Simulation summary

KCoFeO4 [Cc] was studied in r2SCAN, where its ρ equals 3.23 g/cm³, its energy above the lowest-energy combination of other phases equals 49 meV per atom and its E_coh equals 4.61 eV per atom.

Within r2SCAN, RuRhGa2 [Fm-3m] is found to have a ρ of 10.61 g/cm³, an energy above the lowest-energy combination of other phases of -16 meV per atom, an E_coh of 4.93 eV per atom and a DOS at EF of 0.25 per eV per atom.

Within r2SCAN, OsBe [#221] is found to have a ρ of 15.29 g/cm³, an E_coh of 5.97 eV per atom and a DOS at EF of 0.71 per eV per atom.

wurtzite-derived Mg2PN3 was studied in r2SCAN, where its ρ equals 3.12 g/cm³, its energy above the lowest-energy combination of other phases equals -244 meV per atom and its E_coh equals 4.65 eV per atom.

Within PBE, SrZnB2O5 [#20] is found to have a ρ of 3.75 g/cm³, an energy above the lowest-energy combination of other phases of 21 meV per atom and an E_coh of 5.83 eV per atom.

Within r2SCAN, LaZrF7 [P21] is found to have a ρ of 3.84 g/cm³, an energy above the lowest-energy combination of other phases of 33 meV per atom and an E_coh of 5.97 eV per atom.

Sc5NiSi2 [Cmcm] was studied in PBE, where its ρ equals 3.63 g/cm³, its energy above the lowest-energy combination of other phases equals 38 meV per atom, its E_coh equals 4.92 eV per atom and its DOS at EF equals 0.64 per eV per atom.

MoBr2Cl [#15] was studied in r²SCAN+U+rVV10, where its ρ equals 4.74 g/cm³ and its energy above the lowest-energy combination of other phases equals 96 meV per atom.

Within r2SCAN, Nowotny–Juza LiZnN is found to have a ρ of 4.96 g/cm³ and an energy above the lowest-energy combination of other phases of -94 meV per atom. In experiments on it, the density is 4.61 g/cm³ (antifluorite type).

Within r2SCAN, KBaLaTiO5 [#85] is found to have a ρ of 5.07 g/cm³ and an E_coh of 5.94 eV per atom.

SrLa2Se4 [I-42d] was studied in r²SCAN+rVV10, where its ρ equals 5.97 g/cm³ and its E_coh equals 5.41 eV per atom.

Within r²SCAN+rVV10, Cs2Li2Al3Cl13 [#1] is found to have a ρ of 2.52 g/cm³ and an E_coh of 3.70 eV per atom.

PrN [P63mc] was studied in r2SCAN, where its ρ equals 6.22 g/cm³. In the lab, PrN (rock salt, Fm-3m) shows a density of 7.46 g/cm³.

NaSnN [P63mc] was studied in vdW-DF-cx, where its ρ equals 4.87 g/cm³ and its energy above the lowest-energy combination of other phases equals 16 meV per atom.

Within r²SCAN+U, double perovskite Sr2NiWO6 [#87] is found to have a ρ of 6.94 g/cm³. When Sr2NiWO6 (tetragonal double perovskite, I4/m) is measured, the density is 6.97 g/cm³ (powder, nanostructure, 292 K, X-ray density, nanocrystalline, 49 nm crystallites, XRD Rietveld refinement).

Ba3Rh2O7 [#139] was studied in r2SCAN, where its ρ equals 7.05 g/cm³, its energy above the lowest-energy combination of other phases equals 50 meV per atom, its E_coh equals 5.07 eV per atom and its DOS at EF equals 0.48 per eV per atom.